Simulation summary

compound  system  theory  remark  electric quadrupole coupling constant C_Q of the O-17 nucleus [MHz]  asymmetry parameter of the nuclear quadrupole interaction
low-density amorphous InGaZnO4 (5.53 g/cm³)  O atom (bonded to 2 In, 1 Ga and 1 Zn; 3.47 Å from the defect) at an O vacancy holding two H (charge +2; as one H on metal and a hydroxyl; the missing O was bonded to 3 In and 1 Ga; nearest metals Ga at 1.9 Å, In at 2.3 Å, In at 2.4 Å, In at 2.6 Å and In at 3.5 Å)  r2SCAN  such values missed their lab check; a learned potential made the glass; includes a lasting rearrangement of the glass  3.76  0.41